{"formula": "bare (0001) face of ruthenium", "case": "reaction [C4H7O]* + MoO2Cl2 → Cl* + [C4H7O]MoO2Cl* at a full inhibitor layer of butanal (bound by butanal → C4H7O* + ½ H2; 3.8 per nm²), 1.57 nm² surface unit cell, gas-phase pressure of 10 Pa", "xc": "transition-state theory on optB88-vdW//r2SCAN+rVV10", "remark": "not checked against measurements; from a constrained structure, not a true saddle; with estimated vibrations", "log10 of the reverse rate constant in s⁻¹ (400 °C)": 12.0}
{"formula": "bare (110) face of molybdenum", "case": "reaction Ru(tmm)(CO)3 → Ru(tmm)(CO)3* (between the inhibitors; Ru(tmm)(CO)3 = tricarbonyl(trimethylenemethane)ruthenium) at a full inhibitor layer of (dimethylamino)trimethylsilane (bound by SiMe3(NMe2) → SiC5H14N* + ½ H2; 2.0 per nm²), 1.54 nm² surface unit cell, gas-phase pressure of 10 Pa", "xc": "transition-state theory on r2SCAN+rVV10", "remark": "not checked against measurements; from a constrained structure, not a true saddle; the inhibitors move aside, over an unknown barrier; the top may be a constrained point on the way into the layer; with estimated vibrations", "log10 of the reverse rate constant in s⁻¹ (250 °C)": -35.1, "log10 of the reaction probability per collision (250 °C)": -7.0}
{"formula": "a-HfO₂ slab with 6.7 surface OH per nm²", "case": "reaction MoOCl4 → MoOCl3* + Cl*, 1.19 nm² surface unit cell, gas-phase pressure of 10 Pa", "xc": "transition-state theory on optB88-vdW//r2SCAN+rVV10", "remark": "r2SCAN+rVV10 missed its lab check on sticking probabilities; a lower path may exist; a proton moves first, over the path's highest saddle; one patch of a glass that a learned potential made; other bonds change too", "log10 of the reverse rate constant in s⁻¹ (250 °C)": 5.8, "log10 of the reaction probability per collision (250 °C)": -1.0}
{"formula": "bare (110) face of tungsten", "case": "reaction Ru(acac)3 → Ru(acac)2* + acac* (Ru(acac)3 = tris(acetylacetonato)ruthenium), 1.48 nm² surface unit cell, gas-phase pressure of 10 Pa", "xc": "transition-state theory on optB88-vdW//r2SCAN+rVV10", "remark": "r2SCAN+rVV10 missed its lab check on sticking probabilities; a higher saddle may lie on the way; a lower path may exist; a structure isn't fully relaxed", "log10 of the reverse rate constant in s⁻¹ (250 °C)": 3.1}
{"formula": "bare (100) face of TiN", "case": "reaction MoCl5 → MoCl4* + Cl* at a full inhibitor layer of isopropanol (bound by iPrOH → C3H7O* + ½ H2; 5.0 per nm²), 1.78 nm² surface unit cell, gas-phase pressure of 10 Pa", "xc": "transition-state theory on r2SCAN+rVV10", "remark": "not checked against measurements; a product has no bond to the surface, and might desorb; each molecule is taken to wait as the bound ion; from a constrained structure, not a true saddle; with estimated vibrations", "log10 of the reverse rate constant in s⁻¹ (400 °C)": 10.0}
{"formula": "clean c-TaN(100), distorted", "case": "reaction MoCl5 → MoCl4* + Cl* at a full inhibitor layer of pyridine (bound by pyridine → C5H4N* + ½ H2; 5.2 per nm²), 1.54 nm² surface unit cell, gas-phase pressure of 10 Pa", "xc": "transition-state theory on r2SCAN+rVV10", "remark": "not checked against measurements; a product has no bond to the surface, and might desorb; each molecule is taken to wait as the bound ion; from a constrained structure, not a true saddle; its electronic state is in doubt; the ideal slab's distortion is peculiar to this cell; the reference layer relaxed to a lower form; with estimated vibrations", "log10 of the reverse rate constant in s⁻¹ (400 °C)": 12.1}
{"formula": "bare Cu(111)", "case": "reaction Hf(NMe2)4 → C8H23HfN4* + H* (by C-H scission; Hf(NMe2)4 = tetrakis(dimethylamido)hafnium) at a full inhibitor layer of 1,3-diisopropylimidazol-2-ylidene (bound by IiPr → IiPr*; 1.3 per nm²), less one molecule per cell,, 1.48 nm² cell, gas at 10 Pa", "xc": "transition-state theory on rev-vdW-DF2//r2SCAN+rVV10", "remark": "not checked against measurements; an unconfirmed saddle; no path to this product was searched; with estimated vibrations", "log10 of the reverse rate constant in s⁻¹ (250 °C)": 9.9}